Simulation summary

Task: estimate the r²SCAN result for K3OsH7 in Fmm2.
Answer: energy above hull 8 meV/atom, cohesive energy 2.81 eV/atom, density 3.48 g/cm³ and formation energy with spin-orbit coupling -0.347 eV/atom

Task: estimate the r2SCAN+rVV10 result for Rb<sub>3</sub>Ge<sub>2</sub>Br<sub>7</sub> in #14.
Answer: energy above hull 0.0 meV/atom, cohesive energy 3.08 eV/atom and density 3.95 g/cm³

Q: What does r2SCAN+rVV10 give for C<sub>36</sub>H<sub>20</sub>N<sub>10</sub>O<sub>10</sub>Pb<sub>2</sub> in #2?
A: The energy above hull is 303 meV/atom, the cohesive energy is 5.37 eV/atom, the density is 2.43 g/cm³ and the formation energy with spin-orbit coupling is -0.147 eV/atom.

Task: estimate the r2SCAN+U+rVV10 result for MnSn<sub>2</sub>(BO<sub>3</sub>)<sub>2</sub> in #12.
Answer: energy above hull 156 meV/atom, density 4.71 g/cm³ and formation energy with spin-orbit coupling -2.004 eV/atom